DFT results

compound, space group, case, functional, remark, result
GaAlTe3 (gallium aluminum telluride), #9, holes in the valence band, r²SCAN + SOC, "The undoped crystal's own electrons and holes change the coefficient by 10 μV/K or more up to 10¹⁸ per cm³ at 900 K, and the second set's often at heavier doping and lower temperature too. Those values hang on the gap, and on giving electrons and holes the same relaxation time. r2SCAN usually makes a gap too narrow. HSE06 gives these bands a gap of 1.23 eV", peak τ-scaled power factor σS²/τ at 300 K 5.0 ×10¹⁰ W/(m K² s); peak τ-scaled power factor σS²/τ at 600 K 16 ×10¹⁰ W/(m K² s); peak τ-scaled power factor σS²/τ at 900 K 25 ×10¹⁰ W/(m K² s)
scheelite-type hafnium germanate, -, n-type carriers, r²SCAN + SOC, -, thermoelectric power (TEP) at 600 K with doping of 1e+18 per cubic centimetre -706 μV K⁻¹; thermoelectric power (TEP) at 600 K with doping of 1e+19 per cubic centimetre -507 μV K⁻¹; thermoelectric power (TEP) at 600 K with doping of 1e+20 per cubic centimetre -311 μV K⁻¹; thermoelectric power (TEP) at 600 K with doping of 1e+21 per cubic centimetre -133 μV K⁻¹
Hg3HfSe2Cl6, #14, -, r²SCAN+rVV10, -, frequency of the highest phonon mode 332 cm⁻¹; average phonon frequency ⟨ω⟩ 136 cm⁻¹; Θ_D from the first moment of the phonon DOS 261 K; width of the widest forbidden frequency range between phonon bands 30 cm⁻¹; E_ZPE 25.3 meV atom⁻¹; c_V(298 K) 0.248 J/g·K
AuRu2O3F6, #8, -, HSE06, -, electronic dielectric constant 6.94; refractive index n 2.63; Δn 1.010; sub-bandgap reflectance 0.202; electronic contribution to the polarizability 27.7 Å³ per formula unit